| Compound | Symmetry | System | Functional | Enthalpy of formation [eV/atom] |
|---|---|---|---|---|
| C4H5CdN3O6 | P2_1/c | - | r²SCAN+rVV10 | -0.8 |
| K2SrP4O12 | I-4 | - | DFT-r2SCAN | -2.6 |
| Ba2NiO4 | I4/mmm | - | r²SCAN+U | -2.1 |
| Cu2TcBr6 | R-3 | - | r²SCAN+rVV10 | -0.5 |
| Ba3Ir(CN)3 | P6_3/m | - | DFT-r2SCAN | -0.8 |
| ScAl0.267Mg0.733 | Pm-3m | randomly mixed alloy | DFT-r2SCAN | -0.2 |
| BaMg3SiN4 | I41/a | - | DFT-r2SCAN | -1.1 |
| SrFe2OSe2 | Pmmn | - | DFT-r2SCAN | -1.4 |
| Si0.025Hf0.975O2 | P2_1/c | randomly mixed alloy | DFT-r2SCAN | -3.8 |
| Hg4SeS3 | Pmn21 | - | r²SCAN+rVV10 | -0.2 |
| monoclinic Fe4Al13 | - | - | DFT-r2SCAN | -0.2 |
| Ba2LaCu2CoO7 | Pmmm | - | DFT-r2SCAN | -2.1 |